Computed values

compound	symmetry	method	atomic volume [Å³ per atom]
monoclinic CdAl₄As₂P₂S	Pm	r²SCAN+D4	22.0